| crystal | space group | system | functional | theoretical smallest direct gap [eV] |
|---|---|---|---|---|
| KH2N | P21212 | (100) surface, 9.2 Å film | HSE12s | 3.206 |